DFT results

Formula	Symmetry	Case	Functional	Ordering energy by a learned potential, in cells that it relaxed and DFT didn't [meV per atom]
trigonal magnesium cadmium telluride Mg₄CdTe₅	No. 156	pair: Cd Mg	a learned potential, in random cells that it relaxed and DFT didn't	1
triclinic Cu₂ZnSiSe₃S	No. 1	pair: Cu Zn	a learned potential, in random cells that it relaxed and DFT didn't	21
awaruite (FeNi₃)	-	pair: Fe Ni	a learned potential, in random cells that it relaxed and DFT didn't	46
orthorhombic intermetallic MnFeCo₆	No. 38	pair: Fe Mn	a learned potential, in random cells that it relaxed and DFT didn't	-1